DFT results

Task: estimate the LDA on r2SCAN+rVV10 geometries result for an unsupported 6-cation-layer Hf0.5Zr0.5O2 (-111) slab cleaved from the monoclinic P21/c phase (Hf and Zr in alternate planes, bare, doped with 1 Ce for Hf per 44 Å² cell, dopants in the outermost cation layer) (remark: not checked against measurements).
Answer: solution energy (taking up fluorite CeO2 and giving off monoclinic HfO2) -0.209 eV per Ce and change on doping in the vacuum-level step (face near the dopants minus far face) -0.42 eV

Task: estimate the r2SCAN (VASP) result for substitutional Pb solute on the Ag site at a coherent (111) twin boundary in elemental silver in Fm-3m, No. 225 (relative to the bulk site) (remark: not checked against measurements).
Answer: site energy (0.0 Å from the fault's middle, in hexagonal stacking) -0.023 eV, site energy (2.4 Å from the fault's middle, in cubic stacking) -0.008 eV and site energy (4.8 Å from the fault's middle, in cubic stacking) 0.001 eV

Task: estimate the LAK with a full core hole on r2SCAN geometries result for an O atom (neighbours Zn at 1.96 Å (which has 4 O), Zn at 2.00 Å (4 O), In at 2.13 Å (5 O), In at 2.19 Å (5 O)) in amorphous In-Ga-Zn oxide (In:Ga:Zn = 1:1:4) (defect-free, quenched sample 5, 1 eV broadening, energy scale calibrated to ZnO's measured peak) (remark: not checked against measurements; a learned potential made the glass).
Answer: peak cross-section of the O K-edge absorption (1st of 3 peaks) 0.82 Mb, peak cross-section of the O K-edge absorption (2nd of 3 peaks) 0.89 Mb and peak cross-section of the O K-edge absorption (3rd of 3 peaks) 0.32 Mb

Q: What does r2SCAN on r2SCAN+rVV10 geometries give for an O atom (in C4FeO4; bonded to C; one of 2 alike) of the adsorbed product of the step Fe(CO)5 → Fe(CO)4* + CO on hydroxylated monoclinic HfO2(-111) surface (2.3 terminal OH/nm², 2.3 bridging OH/nm²) (surface coverage 0.76 nm⁻²) (remark: the product may have lower forms; less sure, as electrons probably drifted into a level that the hole pulls down)?
A: The Bader charge of O (with the core hole, counting its charge) is -0.67 e and the adsorbate's gain of Bader electrons with the core hole (which overstates the charge transfer) is 0.17.